Computed values

MACE-MPA-0 (machine-learned potential) run on rhombohedral In2Ga3AsBi4 [R3m, No. 160] (remark: without LO-TO splitting) finished: highest zone-center phonon frequency = 186 cm-1
r2SCAN meta-GGA run on rhombohedral Al2SrB2O7 [R32, No. 155] (remark: without LO-TO splitting) finished: highest zone-center phonon frequency = 1278 cm-1